Calculated properties

strontium zinc lead arsenide SrZnPbAs<sub>2</sub> (space group R-3m)
functional: rev-vdW-DF2
computed excess of a free layer's least direct gap over its band gap: 0.00 eV
depth of a free layer's highest filled level below the vacuum's: 3.84 eV
step in the vacuum level across a free layer: 0.00 eV
computed excess of a free layer's band gap over the crystal's: 0.48 eV
net moment of a free layer: 0 μB per nm²

NiIr<sub>7</sub> intermetallic (space group Fm-3m), copper dissolved at low concentration
functional: r²SCAN
heat of solution of Cu: 0.32 eV
heat of solution of Cu at saturation: 0.32 eV
change of volume by one atom of Cu: -2.0 Å³
excess of the heat at saturation over that from the element: 0.00 eV

Mg<sub>2</sub>Ge<sub>3</sub>O<sub>8</sub> (space group Pmn2<sub>1</sub>)
functional: HSE
volume: 10.2 Å³/atom

cesium barium magnesium hydride Cs<sub>2</sub>BaMgH<sub>6</sub> (space group Fm-3m)
functional: r²SCAN
density: 3.65 g/cm³
energy above competing phases: 57 meV/atom
cohesive energy: 2.28 eV/atom

Lu2Ge2O7 (space group Pnma)
functional: HSE
computed least direct gap: 5.42 eV

orthorhombic InClF2 (space group No. 63)
functional: HSE
computed least direct gap: 3.34 eV

W<sub>11</sub>HfSc<sub>7</sub>SbO<sub>48</sub>(001) surface (space group P1)
functional: r²SCAN
surface energy: 0.68 J/m2

AlLaSrBaO<sub>5</sub> (space group Pnma)
functional: HSE
computed least direct gap: 4.94 eV
density: 5.70 g/cm³
energy above competing phases: 68 meV/atom

Mg<sub>13</sub>Cd<sub>4</sub>Al<sub>12</sub> intermetallic (space group I-43m)
functional: r²SCAN
energy of formation: 0.02 eV/atom

Ge23MoN32 (space group R-3m)
functional: r2SCANh
density: 6.64 g/cm³

lanthanum zinc oxide La<sub>6</sub>Zn<sub>4</sub>O<sub>13</sub> (space group P1)
functional: r2SCAN+U
density: 6.68 g/cm³

MgPt intermetallic (space group P4/mmm)
functional: r²SCAN
density: 11.79 g/cm³
energy above competing phases: -99 meV/atom
cohesive energy: 4.61 eV/atom
states at Fermi level: 0.20 per eV per atom